Computed values

We ran r2SCAN+rVV10 on the reaction La-O + HF → La-F + H-O of one molecule with one La-O bond in La$_2$O$_3$ in the amorphous state (at one 2.48 Å bond picked as typical, with the attacked La bonded to 7 O, and the leaving O to 4 La at angles of 93°, 98° and 103° to the bond, in the product) (remark: a learned potential made the glass; other bonds change too; the molecule falls apart with no barrier; the attacked bond doesn't fully break) and found that its distance from the attacked La to the leaving O is 2.89 Å, its distance from the attacked La to the molecule's F is 2.63 Å, its distance from the molecule's F to the transferred H is 1.49 Å and its distance from the leaving O to the transferred H is 0.99 Å. We ran r2SCAN+rVV10 on the reaction La-O + NH3 → La-NH2 + H-O of one molecule with one La-O bond in LaAlO$_3$ in the amorphous state (at one 2.33 Å bond picked as typical, with the attacked La bonded to 7 O, and the leaving O to 1 Al and 2 La at angles of 98° and 131° to the bond, with the molecule beside it, before it reacts) (remark: a learned potential made the glass; other bonds change too) and found that its distance from the attacked La to the leaving O is 2.41 Å, its distance from the attacked La to the molecule's N is 2.79 Å, its distance from the molecule's N to the transferred H is 1.02 Å and its distance from the leaving O to the transferred H is 1.78 Å.